First-principles data

formula  symmetry  system  functional  remark  result
C4Te6  #14  -  SCAN+rVV10  -  volume 26.9 Å3/atom
Cu7Fe  #225  -  MS-PBEl  not the ground state; doubtful: it includes the strain energy of another functional's geometry  ΔEf 0.09 eV per atom
C3NH5I  -  isolated sheet, on the lattice of C3NH5Br  r2SCAN meta-GGA  -  electron affinity χ 2.80 eV
hexagonal ZnSe  -  -1.5% uniaxial strain along [11-20]  HSE06 hybrid DFT  -  mean strain normal to the load axis 0.424 %
SnTe2  #186  -2% biaxial strain in the (0001) plane  HSE06 hybrid DFT  -  near-Fermi-level density of states (DOS, window half-width ≈ 0.2 eV) 0.239 states/eV per atom
Ge4SiC  #156  -2% biaxial strain in the (0001) plane  r2SCAN meta-GGA  -  volume 17.9 Å3/atom
VGe2  #180  -  r2SCAN meta-GGA  -  second-order elastic constant C33 369.4 GPa; second-order elastic constant C44 111.6 GPa; Poisson's ratio from the Hill-averaged bulk and shear moduli 0.192; longitudinal wave velocity of the polycrystalline aggregate 6.310 km/s; transverse wave speed cT in a polycrystalline solid 3.897 km/s; Debye temperature derived from elastic moduli 525.8 K
LaTiP2  R-3m  -  r2SCAN meta-GGA  -  volume 20.7 Å3/atom